{"compound": "GeBi2Te4", "space_group": "#160", "system": "2D sheet, number of layers: 1", "method": "rSCAN", "remark": "doubtful", "ionization energy [eV]": 5.45}
{"compound": "CaMgCr4O8", "space_group": "F-43m", "method": "r2SCAN", "remark": "not the ground state; doubtful: it includes the strain energy of another functional's geometry", "energy of mixing from MgCr2O4 and CaCr2O4 in the Fd-3m structure [meV/atom]": 15.51}
{"compound": "MgCd4STe4", "space_group": "#8", "system": "As replacing Te (site 2 of 4), 1 in every 20 substituted", "method": "r2SCAN", "calculated widest gap near the Fermi level [eV]": 1.281, "calculated gap between filled and empty levels [eV]": 0.000}
{"compound": "TiCoNiSi6", "space_group": "P3m1", "system": "neutral Co-on-Si antisite (next to 3 Co, 6 Si and 1 Ti), 36-atom cell", "method": "AM05", "density of states within about 0.4 eV of the Fermi level [states/eV per atom]": 0.406}
{"compound": "NbMo(100) surface", "space_group": "#65", "system": "d_slab = 6.5 Å", "method": "PBE", "density of states within about 0.2 eV of the Fermi level [states/eV per atom]": 1.890}
{"compound": "Cd6Se5S", "space_group": "P31m", "method": "Stillinger-Weber (force field)", "elastic Debye temperature [K]": 265.9}
{"compound": "TiTaSi2", "space_group": "#71", "system": "neutral Ta monovacancy, biaxially strained by +1% in the (010) plane (ordered-cell indices), supercell of 32 atoms", "method": "PBE", "density of states within about 0.4 eV of the Fermi level [states/eV per atom]": 0.564}
{"compound": "Zn2SeTe", "space_group": "P-4m2", "system": "neutral Te vacancy, 32-atom cell", "method": "PBEsol", "mean outward shift of the defect site's first shell of neighbours [Å]": -0.155, "largest shift of a host atom [Å]": 0.828}
{"compound": "ZrTiNiSi3(010) surface", "space_group": "#38", "system": "d_slab = 5.6 Å", "method": "RPBE", "calculated band gap [eV]": 0.00}
{"compound": "In3NAs2", "space_group": "#156", "system": "neutral As self-interstitial, 24-atom supercell", "method": "PBEsol", "largest shift of a host atom [Å]": 1.208}
{"compound": "AlGaTeSe", "space_group": "#156", "method": "PBE+D4", "mean electron mass [m_e]": 0.11}
{"compound": "lithium fluoride (LiF)", "system": "Se replacing F, 1 in every 16 substituted", "method": "SevenNet-l3i5 (machine-learned potential)", "remark": "doubtful", "substitution energy [eV]": 6.86}